Compound; Symmetry; System; Functional; Remark; Result
monoclinic ZrO₂(-111), hydroxylated (4.5 bridging OH per nm²); -; "reaction O-H* + Ru(tmm)(CO)3 → O-Ru(CO)3(tmm·H)* (Ru(tmm)(CO)3 = tricarbonyl(trimethylenemethane)ruthenium) at a full inhibitor layer of butanal (bound by butanal + H* → C4H9O*; 3.0 per nm²), less one molecule per cell,, slab cell with a surface area of 1.33 nm²"; HSE06-D3(BJ)//r²SCAN+rVV10; not checked against measurements; reaction energy to the adsorbed products, relative to the separated reactants -0.55 eV
titanium-doped o-Hf₀.₅Zr₀.₅O₂ (Pbcn), dopant content 18.8% of cation sites; -; relaxed lattice parameters and positions (zero stress), one Hf₁₃Zr₁₃Ti₆O₆₄ SQS, no configurational averaging; HSE06 on r²SCAN+rVV10 geometries; not checked against measurements; calculated bandgap (counting any defect levels) 4.99 eV
Ir(CH2CCH2) adsorbed on Si-terminated IrSi(011) (axes b < a < c); -; -; rev-vdW-DF2; this method missed its lab check; energy of formation from Ir(s), CH₄(g) and H₂(g) 3.43 eV
NH₃* + Br* → NH₂* + HBr* on Si-terminated C54-TiSi₂(111); -; -; optB88-vdW//rev-vdW-DF2; not checked against measurements; energy of reaction with all species adsorbed separately 0.84 eV
gas-phase dissociation SiBr(NMe2) → SiBr + NMe2; -; -; B2GP-PLYP-D3(BJ)//ωB97X-D3(BJ); not checked against measurements; BDE at 0 K 4.00 eV
gas-phase dissociative ionization e⁻ + Ge2 → Ge⁺ + Ge + 2 e⁻; -; parent molecule: digermanium; B2GP-PLYP-D3(BJ)//ωB97X-D3(BJ); "not checked against measurements; an atom's spin-orbit lowering may be too small"; thermodynamic threshold energy at 0 K 10.53 eV
gas-phase reaction e + BiI₂ → BiI + I⁺ + 2e; -; -; ωB97M-V//ωB97X-D3(BJ); not checked against measurements; thermodynamic threshold energy at 0 K 11.94 eV
Ru(0001)-(1×1)-H with H in all fcc hollows; -; "C atom (in C6H12; bonded to H and 2 C, and to Ru of the surface; C-C 1.49 to 1.54 Å, C-surface Ru 2.17 Å) of reacted 3-hexyne (turned into C6H11 (with H from the slab, on H and Ru)), at a coverage of 0.99/nm²"; r²SCAN+rVV10; other products may be lower; "length of the C–H bond 1.14 Å; height relative to the topmost heavy atom of the surface before adsorption 2.0 Å"
amorphous SiO2 with 4.1 OH per nm²; -; "reaction O-H* + Ru(EtCp)2 → O-Ru(EtCp)* + EtCpH (Ru(EtCp)2 = bis(ethylcyclopentadienyl)ruthenium) at a full inhibitor layer of butanoic acid (bound by nPrCOOH + OH* → C4H7O2* + H2O; 3.4 per nm²), less one molecule per cell,, 1.45 nm² cell"; rev-vdW-DF2//r²SCAN+rVV10; "not checked against measurements; one patch of a glass that a learned potential made; the separated products may be too high; the slab has a lower form"; reaction energy from the separated reactants to the separated products 1.65 eV
bare, unpassivated (10-10) AlN; -; "O atom (in CHO2; bonded to C, and to Al of the surface; one of 2 alike) of reacted HCOOH (split into CHO2 (on Al) and H (on N)), at a coverage of 1.08/nm²"; r²SCAN on r²SCAN+rVV10 geometries; "other products may be lower; less sure, as electrons probably drifted into a level that the hole pulls down"; "Bader charge of O with the core hole (hole charge included) -0.76 e; Bader electrons gained by the adsorbate upon core-hole creation (overestimates the charge transfer) 0.24"
SiHCH₃ adspecies on the Si termination of tetragonal MoSi₂(112); -; -; rev-vdW-DF2; -; "net adsorbate charge (Bader partitioning of the electron density) 0.23 e; ΔWF on adsorption, 1.24 nm² per adsorbate -0.14 eV; largest harmonic frequency of the adsorbed species 3016 cm-1"
aqueous cleavage of the Si-O bond of SiF3-OSiH3 (a cluster model of SiO2) by water (helped by NH4⁺); -; 1 M etchant, 3 more waters treated explicitly, associative channel; ωB97M-V/SMD//B3LYP-D4; this method missed its lab check; "electronic energy of the pre-reaction complex with respect to the separated reactants -29.9 kJ/mol; ΔE_elec of TS1 (Si-O formation) vs. separated reactants -23.9 kJ/mol; Eel(INT1, adduct) − Eel(separated reactants) -46.7 kJ/mol; ΔE(TS2, H transfer) relative to separated reactants -38.7 kJ/mol; electronic energy of the second intermediate (adduct) relative to the isolated reactants -56.1 kJ/mol; E_elec(TS3, H transfer) − ΣE_elec(isolated reactants) -26.2 kJ/mol"
Si-terminated CoSi₂(111) slab with Cl substituted at one Si site 1.5 Å below the surface; -; -; RPBE on rescaled rev-vdW-DF2 geometries; "the same calculation in rev-vdW-DF2 missed its lab check on pure metals; the thin clean slab is slightly more stable with its upper planes slid; metastable, as the impurity lies over 1 eV lower away from the site"; "substitution energy of Cl for Si (Cl referenced to gas-phase HCl minus ½ H₂, Si to solid Si) 3.73 eV; seg. energy (ref. like site at depth 6.1 Å, negative favors this site) 0.11 eV"
HfO₂ (amorphous, 6.7 surface OH per nm²); -; "surface O atom (bonded to H and Hf, and to Ga of the adsorbate; donating an H bond to O; 1.3 Å below the adsorbate-free surface's top heavy atom) beside intact adsorbed GaEt3, at a coverage of 0.84/nm²"; HSE06 ΔSCF on r²SCAN+rVV10 geometries; "its lab check passed, but had no case like this; one small patch, and a learned potential made the glass"; "O 1s core ionization energy (relative to the vacuum level of the surface with no adsorbate, calibrated using one experimental peak) 535.60 eV; O 1s relative binding energy (substrate line set to zero) 1.25 eV"
Si in place of one Mo atom 0.7 Å below the Mo(111) surface; -; -; r²SCAN+rVV10 on rescaled rev-vdW-DF2 geometries; the same calculation in rev-vdW-DF2 missed its lab check on pure metals; "substitution energy E_sub (Si on the Mo site, elemental solid reference states) -1.28 eV; seg. energy (ref. like site at depth 5.2 Å, negative favors this site) -1.18 eV"
P42/nmc-phase ZrO₂ whose cation sites are 6.25% Gd and whose O sites are 1.56% vacant, the vacancies compensating the dopant; -; lattice-matched to the polar phase's (001) plane under -3% biaxial strain, own minimum-energy orientation, cation disorder from a single Zr₃₀Gd₂O₆₃ SQS; r²SCAN+rVV10; not checked against measurements; mean electronic dielectric constant 5.05
third transition state in the aqueous cleavage of the B-O bond of B(OH)2-OB(OH)2 (a cluster model of B2O3) by acid hydrolysis with H3O⁺; -; "3 further explicit waters, etchant at 1 mol/L, associative path; at this point: B-O breaks and H transfer"; ωB97M-V/SMD//B3LYP-D4; -; "Wiberg bond index of the B–O bond to the leaving group 0.30; IAO partial charge of the central B 0.95 e; IAO charge on the leaving O -0.66 e"
Si dangling bond (backed by three Si) near the interface of HfO2/nitrided SiO2 on Si(001); -; 1.1 Å deep in Si, interface 1, top SiO₂/Si(001) interface; HISS; "one site in one model; the same calculation in HSE06 failed its lab check"; "+1/0 trap level above the silicon valence band edge 0.56 eV; 0/-1 trap level above the silicon valence band edge 1.05 eV"
clean anatase TiO₂(101); -; "Cl atom (bonded to Ti of the surface; one of 2 alike) of the adsorbed product of the step HfCl3* → HfCl2* + Cl* (earlier: HfCl4 dissociates at its bond to Cl), at a coverage of 0.86/nm²"; r²SCAN ΔSCF on r²SCAN+rVV10 geometries; "its lab check passed, but had no case like this; the product may have lower forms"; Cl 2p3/2 core ionization energy (relative to the vacuum level of the surface with no adsorbate, calibrated using one experimental peak) 203.06 eV
LuPd₂Sn; Fm-3m, #225; geometry optimized at the r²SCAN level; HSE06; -; ρ₀ × λ, isotropic constant electron mean free path 13.7 ×10⁻¹⁶ Ω m²
gas-phase reaction YMeCl2 → YCl2 + Me; -; -; CCSD(T)//PBE0-D3(BJ); not checked against measurements; bond dissociation enthalpy (BDE) at 298 K 281.6 kJ/mol
amorphous Al₂O₃ with 7.2 F/nm²; -; reaction Al* + 3 F* + HCOOH(g) → Al vacancy + AlF2(HCOO)(g) + HF(g) at a top Al atom (originally bonded to 2 O and 2 F), A = 1.11 nm² per surface cell; HSE06-D3(BJ)//r²SCAN+rVV10; "r2SCAN+rVV10 missed its lab check on which materials etch; one patch of a glass that a learned potential made; the surface is metastable, as it has a lower form"; energy change of the overall reaction per etched atom 2.87 eV
interstitial O at the MoSi₂(110)/TaN(0001) coincidence interface (tetragonal MoSi₂, Ta-terminated WC-type TaN); -; most stable solute position, Γ = 1/0.71 atoms/nm², 4:9 interface supercell, twisted by 0.1°, TaN lattice strained 2.8% and 2.5%; r2SCAN; an idealized interface, with no sites tried inside the TaN; "distance from the O solute to the nearest Ta atom 2.03 Å; distance from the O solute to the nearest Mo atom 2.13 Å; distance from the O solute to the nearest Si atom 2.49 Å; distance from the O solute to the nearest N atom 2.71 Å; net atomic charge of the O solute (Bader) -1.29 e; V_Voronoi of the O solute 10.6 Å^3"
cleavage of the Si–O bond in SiH₃-OH by aqueous H₃PO₄; -; 1 M etchant, 3 more waters treated explicitly, associative channel; r²SCAN-D4/SMD//B3LYP-D4; this method missed its lab check; "Δ‡G at 25 °C (greatest increase from the reactants or any preceding local minimum) 51.6 kJ/mol; log10 of the pseudo-first-order Eyring rate constant per bond in s⁻¹ at 25 °C and 1 mol/L etchant 3.7"
gas-phase reaction NiCl2 + NH3 → NiCl(NH2) + HCl; -; -; PBE0-D3(BJ); "not checked against measurements; the saddle lies below the separated products; the barrier from the reactants' complex may be much higher"; "single-step enthalpy of the transition state relative to separated reactants at 298 K 64.6 kJ/mol; activation entropy ΔS‡ at 298 K and 1 bar, elementary step, referenced to the isolated reactants -112 J/(mol K)"
binding of the H₂PO₄⁻ anion to [Ba(H₂O)₉]²⁺ yielding [Ba(H₂PO₄)(H₂O)₈]⁺ + H₂O in water; -; ligand, in any protonation state: phosphate; PBE0-D3(BJ)/SMD//B3LYP-D4 with 12 explicit outer waters; "the same calculation in ωB97M-V/SMD missed its lab check; the method's mean absolute error on like measurements is 2.2 log units"; log stability constant (log₁₀ K) at 25 °C 0.2
pristine (100) surface of TiN; -; "MoOCl4 adsorbed on a full inhibitor layer of ethanol (bound by EtOH → C2H5O* + ½ H2; 6.7 per nm²), slab cell with a surface area of 1.78 nm²"; r²SCAN+rVV10; "not checked against measurements; the adsorbed precursor is ionized, so this holds only at about one per cell"; adsorption energy for molecular (undissociated) adsorption, negative if favourable -1.78 eV
amorphous Ga₂O₃ (a-Ga₂O₃); -; "O atom (bonded to 3 Ga; 2.73 Å from the defect) at interstitial H (charge -1; as a hydroxyl; nearest metals Ga at 2.4 Å, Ga at 2.7 Å, Ga at 3.6 Å, Ga at 3.7 Å and Ga at 3.7 Å)"; r2SCAN; "such values missed their lab check; a learned potential made the glass; metals trap two of the electrons, and in HSE06 such forms are almost never as stable as charge +1"; "¹⁷O quadrupole coupling constant (C_Q) 5.79 MHz; electric field gradient asymmetry parameter 0.75"
unpassivated CaO(100) surface; -; reaction Ca* + Hhfac(g) → Ca(hfac)* + H* (on O) at a top Ca atom (originally bonded to 5 O), A = 1.37 nm² per surface cell; rev-vdW-DF2//r²SCAN+rVV10; not checked against measurements; reaction energy for uptake of the ligand -2.68 eV
*SiBr₂Cl₂ → *SiBrCl₂ + *Br on TaSi₂(10-12) (Si-terminated); -; -; r²SCAN+rVV10//rev-vdW-DF2; the same calculation in rev-vdW-DF2 missed its lab check; "ETS − EIS, with the adsorbed reactant as initial state 0.45 eV; transition-state energy referenced to the vapour-phase reactant -0.03 eV"
gas-phase reaction Sn(hmds)2 + HF → SnF(hmds) + SiMe3(NHSiMe3); -; hmds: bis(trimethylsilyl)amido; ωB97M(2)//PBE0-D3(BJ); "not checked against measurements; the reactants first form a complex; the barrier from the reactants' complex may be much higher"; single-step enthalpy of the transition state relative to separated reactants at 298 K -27.7 kJ/mol
single Ti atom adsorbed on Ta(110); -; -; transition-state theory on PBEsol with r²SCAN+rVV10's prefactor; "the same calculation in r2SCAN+rVV10 missed its lab check on barriers; functionals disagree on its spin"; "single-path hopping rate in the most favorable direction at 25 °C 2.2e+07 s⁻¹; single-path hopping rate in the most favorable direction at 100 °C 2.2e+08 s⁻¹; single-path hopping rate in the most favorable direction at 250 °C 3e+09 s⁻¹; single-path hopping rate in the most favorable direction at 400 °C 1.3e+10 s⁻¹"